Task: estimate the transition-state theory on optB88-vdW//r2SCAN+rVV10 (no better than guessing on published processes) result for the initial uptake of tetrakis(dimethylamido)hafnium after the inhibitor thiophene (100 Pa; a layer with a one-molecule gap in each cell wherever it stays) on bare W(110) versus amorphous HfO2 with 6.7 OH per nm² (precursor at 10 Pa) (remark: r2SCAN+rVV10 missed its lab check on sticking probabilities; first steps on ideal surfaces, not a film's selectivity; one patch of a glass that a learned potential made; this approach missed its lab check on selectivity; uptake on W(110) is rough).
Answer: log10 of the uptake rate on W(110) over that on HfO2 (150 °C) -4.3, log10 of the uptake rate on W(110) over that on HfO2 (250 °C) -5.5 and log10 of the uptake rate on W(110) over that on HfO2 (350 °C) -6.3